Relaxed structures from a DFT study of these cases:
- an O vacancy with added F near the interface of monoclinic HfO2(001) on amorphous SiO2
- an O vacancy near the interface of monoclinic HfO2(001) on amorphous SiO2

They can include metastable forms and reference structures, such as a clean host or a free molecule. Learned potentials proposed many of the starting structures, and made any amorphous part.

A periodic cell (FHf50O177Si39, net moment 1 μB), relaxed in HSE06:
267
Lattice="11.4649 0 0 0.1224 11.5557 0 0 0 26.6217" pbc="T T T"
O 0.521 4.078 0.049
O 10.492 1.826 0.101
O 2.871 8.643 0.083
O 7.935 8.837 0.106
O 3.448 11.322 0.09
O 1.175 6.733 0.205
O 6.146 4.152 0.304
O 2.776 2.297 0.51
O 9.631 5.292 0.525
O 0.583 9.305 0.506
O 7.45 0.255 0.618
Hf 5.682 11.405 0.677
O 5.449 7.022 0.751
Hf 3.541 6.784 0.94
Hf 9.992 9.015 0.97
Hf 0.778 2.23 1.216
Hf 7.748 4.487 1.243
Hf 9.116 0.79 1.403
Hf 4.718 3.195 1.388
Hf 2.4 10.098 1.546
Hf 0.123 5.586 1.58
Hf 6.815 7.992 1.675
O 1.189 0.314 1.774
O 8.3 2.684 1.807
O 3.612 4.907 1.757
O 5.848 9.732 1.886
O 10.622 7.352 1.999
O 5.465 1.451 2.361
O 10.12 10.691 2.394
O 0.904 3.774 2.538
O 7.737 6.167 2.457
O 3.278 8.357 2.559
O 10.817 1.745 2.732
O 8.61 8.668 2.719
O 6.295 4.021 2.82
O 1.669 6.27 2.817
O 3.849 10.963 2.78
O 3.538 2.854 3.223
O 10.325 5.117 3.226
O 8.137 0.557 3.282
O 1.242 9.739 3.264
O 5.879 7.579 3.488
Hf 0.21 0 3.648
Hf 7.131 2.288 3.681
Hf 2.615 4.621 3.691
Hf 9.489 6.968 3.706
Hf 4.829 9.349 3.743
Hf 3.96 1.053 4.028
Hf 10.861 3.352 4.147
Hf 1.763 7.932 4.125
Hf 8.658 10.301 4.098
Hf 6.31 5.688 4.173
O 1.928 0.795 4.406
O 8.853 3.038 4.489
O 4.316 5.383 4.484
O 6.648 10.027 4.458
O 11.219 7.565 4.558
O 5.851 1.315 5.032
O 10.538 10.557 5.041
O 1.304 3.64 5.099
O 8.211 5.931 5.106
O 3.636 8.253 5.152
O 11.146 1.47 5.33
O 4.373 10.726 5.343
O 6.599 3.771 5.375
O 2.059 6.078 5.404
O 8.948 8.384 5.375
O 3.584 2.053 5.898
O 10.497 4.376 5.948
O 1.357 8.973 5.91
O 8.275 11.293 5.926
O 5.955 6.588 6.053
Hf 1.582 1.749 6.283
Hf 8.488 4.043 6.314
Hf 10.851 8.622 6.338
Hf 6.275 10.957 6.295
Hf 3.92 6.356 6.374
Hf 9.903 0.418 6.705
Hf 5.3 2.749 6.712
Hf 3.099 9.664 6.739
Hf 0.772 5.07 6.79
Hf 7.693 7.354 6.788
O 2.131 11.459 7.03
O 8.959 2.228 7.122
O 6.704 9.116 7.098
O 4.383 4.542 7.16
O 11.292 6.851 7.223
O 10.868 10.277 7.641
O 6.199 1.049 7.656
O 1.642 3.362 7.721
O 8.553 5.637 7.746
O 3.995 7.963 7.754
O 0.093 1.296 7.943
O 4.781 10.521 7.931
O 7.017 3.604 7.962
O 2.448 5.917 8.012
O 9.344 8.186 8.043
O 8.829 0.082 8.519
O 4.286 2.443 8.547
O 2 9.329 8.485
O 11.134 4.72 8.618
O 6.673 7.027 8.709
Hf 7.908 1.852 8.899
Hf 1.089 11.126 8.868
Hf 3.331 4.222 9.002
Hf 5.657 8.806 8.951
Hf 10.226 6.524 9.071
Hf 4.705 0.599 9.292
Hf 7.093 5.143 9.325
Hf 0.16 2.906 9.379
Hf 2.497 7.57 9.431
Hf 9.38 9.833 9.36
O 2.708 0.269 9.657
O 7.393 9.544 9.716
O 9.619 2.457 9.863
O 5.109 4.935 9.878
O 0.496 7.178 9.875
O 11.258 10.148 10.201
O 6.596 0.848 10.257
O 2.017 3.181 10.31
O 8.863 5.427 10.411
O 4.406 7.784 10.379
O 0.464 1.003 10.545
O 7.312 3.311 10.521
O 5.155 10.246 10.516
O 2.7 5.729 10.574
O 9.702 7.921 10.76
O 4.326 1.628 11.075
O 2.11 8.851 11.089
O 8.971 10.945 11.139
O 11.239 3.888 11.236
Hf 2.327 1.188 11.534
Hf 9.216 3.642 11.575
Hf 7.062 10.448 11.598
Hf 4.52 5.81 11.671
F 6.712 6.057 11.723
Hf 0.148 8.283 11.693
Hf 6.13 2.203 11.81
Hf 10.758 11.539 11.83
Hf 3.87 9.422 11.892
Hf 1.605 4.576 12.02
O 7.501 8.712 12.325
O 3.043 11.112 12.33
Hf 8.524 7.064 12.434
O 5.049 3.824 12.618
O 1.428 6.92 12.601
O 11.008 9.844 12.712
O 9.651 1.645 12.798
O 7.21 0.674 12.876
O 2.55 2.841 12.861
O 7.651 3.073 13.025
O 3.956 7.694 13.031
O 0.709 0.641 13.14
O 9.349 4.987 13.068
O 5.479 10.464 13.095
O 10.497 7.095 13.212
O 3.191 5.387 13.33
O 4.777 1.535 13.62
Si 8.261 1.701 13.641
Si 3.993 3.028 13.582
O 0.47 4.763 13.634
Si 2.66 6.899 13.634
Si 10.607 5.576 13.939
Si 5.169 11.552 14.25
O 1.586 9.817 14.292
O 8.126 6.987 14.392
Si 0.837 11.289 14.467
O 3.833 3.437 15.092
O 2.254 7.408 15.117
O 3.945 10.983 15.096
O 10.794 11.054 15.065
O 8.189 1.682 15.264
O 6.154 0.215 15.392
O 10.408 5.367 15.536
Si 1.585 8.812 15.575
O 8.951 9.169 15.62
O 1.546 0.42 15.698
Si 8.263 7.696 15.813
O 11.506 8.684 16.006
Si 10.35 9.832 16.043
Si 6.885 1.373 16.232
Si 2.91 11.121 16.309
O 5.981 2.718 16.428
Si 4.587 3.562 16.5
O 6.8 7.836 16.453
O 4.759 5.146 16.746
O 2.43 9.613 16.714
O 9.091 6.921 16.998
Si 10.291 5.847 17.074
O 0.211 6.537 17.543
O 10.255 10.423 17.525
O 3.43 0.337 17.56
O 3.541 2.982 17.573
O 7.205 0.777 17.7
O 4.591 7.697 17.658
Si 6.095 8.313 17.805
Si 4.225 6.134 17.919
O 6.326 9.899 17.882
O 10.043 4.697 18.233
O 2.655 5.983 18.162
Si 3.081 1.684 18.395
O 1.505 1.678 18.714
Si 7.035 11.085 18.721
Si 1.23 6.379 18.777
Si 10.067 10.622 19.101
O 5.031 5.633 19.224
O 6.66 7.704 19.209
O 8.468 10.7 19.387
O 10.726 0.405 19.529
O 1.345 7.75 19.603
O 3.968 1.708 19.725
Si 10.733 4.402 19.704
O 0.662 5.223 19.751
Si 0.402 1.481 19.887
O 10.759 9.401 19.914
O 5.952 11.382 19.878
O 11.066 2.864 20.012
Si 6.156 6.425 20.055
O 7.399 5.456 20.334
Si 0.739 8.935 20.488
O 1.825 10.147 20.462
Si 4.829 0.775 20.707
O 9.805 4.865 20.947
O 1.213 1.018 21.233
O 5.852 1.707 21.525
O 5.448 6.808 21.469
Si 8.337 5.013 21.568
Si 2.212 11.242 21.606
O 3.819 11.533 21.585
O 5.229 4.186 21.986
O 0.561 8.481 22.037
O 7.755 3.594 22.159
Si 6.256 2.997 22.38
Si 5.027 5.69 22.558
O 8.297 6.19 22.703
O 1.719 10.601 23.032
O 3.535 5.812 23.097
Si 0.747 9.325 23.402
O 5.994 5.836 23.846
O 6.06 2.476 23.91
O 10.773 9.802 23.939
Si 7.386 6.604 23.993
O 10.134 0.688 24.327
O 7.107 8.165 24.255
O 11.231 2.974 24.415
O 1.696 4.673 24.359
O 8.279 10.402 24.489
O 3.529 1.426 24.587
Si 3.207 5.167 24.554
O 1.327 8.396 24.59
O 10.696 5.486 24.757
Si 9.806 10.753 24.793
Si 4.803 2.428 24.901
O 4.129 3.883 24.927
Si 0.321 4.349 25.062
Si 11.091 1.601 25.204
O 8.133 6.024 25.312
Si 7.271 9.411 25.293
O 1.128 1.072 25.674
O 3.44 6.212 25.702
O 5.943 10.198 25.713
Si 9.676 6.204 25.776
Si 2.763 1.093 25.978
O 10.135 7.709 26.008
Si 1.373 8.212 26.188
O 5.202 1.826 26.371
O 9.969 10.752 26.41

A periodic cell (FHf50O177Si39, charge -1), relaxed in HSE06:
267
Lattice="11.4649 0 0 0.1224 11.5557 0 0 0 26.6217" pbc="T T T"
O 10.5 1.857 0.1
O 0.528 4.104 0.053
O 2.88 8.666 0.1
O 7.939 8.851 0.094
O 3.457 11.345 0.083
O 1.178 6.759 0.2
O 6.161 4.172 0.286
O 2.785 2.319 0.516
O 9.642 5.325 0.514
O 0.591 9.336 0.517
O 7.461 0.276 0.617
Hf 5.693 11.43 0.675
O 5.443 7.026 0.803
Hf 3.528 6.803 0.975
Hf 10 9.045 0.972
Hf 0.787 2.259 1.222
Hf 7.757 4.52 1.232
Hf 9.127 0.82 1.406
Hf 4.738 3.223 1.387
Hf 0.136 5.614 1.583
Hf 2.416 10.13 1.558
O 3.607 4.909 1.74
Hf 6.826 8.019 1.678
O 1.201 0.344 1.769
O 8.313 2.718 1.788
O 5.852 9.756 1.871
O 10.635 7.381 1.987
O 5.483 1.479 2.349
O 7.756 6.198 2.447
O 10.137 10.723 2.392
O 0.926 3.804 2.542
O 3.301 8.393 2.568
O 10.829 1.778 2.729
O 8.627 8.704 2.707
O 6.309 4.059 2.799
O 1.705 6.311 2.788
O 3.869 11.002 2.773
O 10.352 5.156 3.224
O 8.162 0.602 3.279
O 3.587 2.9 3.256
O 1.267 9.779 3.273
O 5.936 7.637 3.515
Hf 0.226 0.038 3.657
Hf 7.147 2.33 3.67
Hf 2.635 4.658 3.697
Hf 9.51 7.009 3.705
Hf 4.854 9.389 3.746
Hf 3.973 1.081 4.039
Hf 1.785 7.963 4.133
Hf 8.68 10.34 4.101
Hf 10.884 3.384 4.154
Hf 6.333 5.724 4.17
O 1.941 0.847 4.391
O 4.333 5.479 4.43
O 6.667 10.1 4.43
O 8.87 3.084 4.466
O 11.238 7.613 4.544
O 5.874 1.357 5.019
O 10.565 10.597 5.042
O 1.333 3.672 5.101
O 8.238 5.978 5.092
O 3.663 8.293 5.147
O 11.163 1.512 5.329
O 6.611 3.808 5.338
O 4.39 10.764 5.332
O 2.073 6.115 5.381
O 8.972 8.438 5.356
O 3.611 2.011 5.943
O 10.517 4.411 5.937
O 1.383 8.989 5.918
O 8.3 11.331 5.923
O 5.983 6.582 6.078
Hf 1.598 1.78 6.299
Hf 8.502 4.083 6.298
Hf 10.869 8.671 6.342
Hf 6.293 11.023 6.286
Hf 3.94 6.396 6.364
Hf 9.917 0.469 6.725
Hf 5.331 2.787 6.703
Hf 3.123 9.706 6.739
Hf 0.788 5.103 6.794
Hf 7.722 7.416 6.781
O 4.284 4.511 7.021
O 6.71 9.171 7.048
O 2.112 11.472 7.001
O 8.972 2.279 7.103
O 11.306 6.886 7.199
O 6.227 1.088 7.638
O 10.893 10.323 7.645
O 1.673 3.394 7.721
O 8.582 5.675 7.726
O 4.022 8.003 7.736
O 7.016 3.668 7.898
O 4.801 10.575 7.92
O 0.119 1.342 7.951
O 2.45 5.961 7.985
O 9.38 8.248 8.021
O 8.868 0.152 8.53
O 2.031 9.371 8.491
O 4.41 2.541 8.627
O 11.159 4.756 8.613
O 6.819 7.178 8.694
Hf 7.917 1.927 8.914
Hf 5.713 8.88 8.925
Hf 1.103 11.178 8.881
Hf 3.367 4.272 8.958
Hf 10.237 6.569 9.063
Hf 4.732 0.637 9.312
Hf 7.106 5.219 9.266
Hf 0.199 2.949 9.411
Hf 2.494 7.603 9.389
Hf 9.403 9.895 9.384
O 5.094 5.31 9.504
O 2.709 0.38 9.592
O 7.407 9.67 9.697
O 9.659 2.502 9.85
O 0.52 7.177 9.854
O 6.606 0.973 10.242
O 11.293 10.199 10.215
O 2.077 3.216 10.311
O 4.442 7.86 10.338
O 7.394 3.453 10.421
O 8.897 5.544 10.427
O 5.177 10.309 10.508
O 0.468 1.049 10.585
O 2.792 5.662 10.59
O 9.739 8.012 10.727
O 2.133 8.756 11.051
O 4.329 1.434 11.193
O 8.986 11.007 11.154
O 11.277 3.908 11.253
Hf 9.215 3.691 11.547
Hf 4.578 6.005 11.539
Hf 2.33 1.168 11.579
F 6.698 6.337 11.577
Hf 7.044 10.588 11.618
O 5.047 4.158 11.695
Hf 0.194 8.299 11.69
Hf 5.983 2.462 11.793
Hf 10.65 0.017 11.883
Hf 3.896 9.432 11.853
Hf 1.677 4.49 12.098
O 2.799 10.948 12.175
O 7.577 8.848 12.322
Hf 8.554 7.167 12.375
O 1.452 6.919 12.611
O 11.025 9.847 12.717
O 9.589 1.659 12.795
O 2.617 2.81 12.85
O 7.097 0.715 12.873
O 7.622 3.135 12.959
O 4 7.71 12.992
O 9.358 5.012 13.055
O 5.342 10.374 13.148
O 0.702 0.63 13.242
O 3.3 5.408 13.209
O 10.514 7.111 13.168
Si 8.16 1.729 13.583
O 0.487 4.769 13.639
Si 2.717 6.876 13.594
Si 4.103 2.515 13.692
Si 10.617 5.597 13.908
O 3.836 0.932 14.138
O 8.105 7.016 14.33
O 1.608 9.71 14.317
Si 0.898 11.205 14.516
Si 4.929 11.235 14.464
O 3.862 3.432 15.004
O 2.295 7.309 15.101
O 10.858 10.983 15.141
O 8.095 1.679 15.211
O 6.039 0.194 15.36
O 10.423 5.408 15.512
O 4.08 10.308 15.486
Si 1.506 8.651 15.558
O 8.88 9.18 15.619
O 1.685 0.225 15.746
Si 8.204 7.693 15.766
O 11.387 8.485 15.817
Si 10.34 9.721 16.016
Si 6.812 1.328 16.182
Si 4.512 3.472 16.447
O 6.731 7.817 16.395
O 5.931 2.664 16.464
Si 2.893 10.803 16.466
O 4.675 5.04 16.804
O 2.151 9.396 16.857
Si 10.242 5.858 17.048
O 9.014 6.898 16.956
O 3.442 2.786 17.439
O 10.326 10.191 17.548
O 7.191 0.699 17.632
O 0.126 6.571 17.593
O 4.534 7.627 17.63
O 3.36 0.092 17.706
Si 6.027 8.266 17.756
Si 4.154 6.072 17.926
O 6.238 9.851 17.878
O 9.995 4.675 18.18
O 2.579 5.945 18.156
Si 3.017 1.546 18.349
O 1.439 1.588 18.668
Si 6.998 11.036 18.671
Si 1.168 6.342 18.795
Si 10.039 10.511 19.084
O 6.617 7.651 19.152
O 4.938 5.619 19.265
O 8.433 10.606 19.313
O 10.665 0.324 19.483
Si 10.674 4.343 19.646
O 3.917 1.694 19.673
O 0.612 5.144 19.723
O 1.304 7.674 19.677
Si 0.332 1.412 19.831
O 10.983 2.794 19.933
O 5.953 11.398 19.852
Si 6.106 6.405 20.035
O 10.706 9.339 19.991
O 7.348 5.431 20.31
Si 0.703 8.885 20.525
O 1.785 10.099 20.459
Si 4.792 0.774 20.655
O 9.757 4.815 20.897
O 1.147 0.978 21.189
O 5.78 1.725 21.497
Si 8.3 4.993 21.533
O 5.448 6.826 21.467
O 3.783 11.521 21.532
Si 2.176 11.225 21.57
O 5.2 4.208 21.998
O 7.718 3.58 22.134
O 0.554 8.457 22.083
Si 6.214 2.999 22.359
Si 5.024 5.718 22.565
O 8.288 6.179 22.663
O 1.711 10.61 23.018
O 3.54 5.86 23.119
Si 0.748 9.339 23.418
O 6.003 5.862 23.843
O 6.045 2.471 23.888
O 10.777 9.827 23.95
Si 7.403 6.622 23.966
O 7.134 8.187 24.231
O 10.141 0.717 24.328
O 11.241 3.003 24.417
O 1.716 4.692 24.371
O 8.286 10.431 24.486
O 3.521 1.458 24.587
Si 3.222 5.2 24.573
O 1.343 8.431 24.608
O 10.72 5.521 24.753
Si 9.811 10.784 24.797
Si 4.802 2.449 24.897
O 4.148 3.912 24.925
Si 0.336 4.376 25.067
Si 11.099 1.63 25.207
O 8.16 6.047 25.281
Si 7.28 9.429 25.282
O 1.134 1.097 25.674
O 3.455 6.238 25.726
O 5.953 10.217 25.702
Si 9.694 6.239 25.768
Si 2.768 1.117 25.984
O 10.146 7.745 25.999
Si 1.383 8.243 26.203
O 5.209 1.848 26.363
O 9.975 10.783 26.411
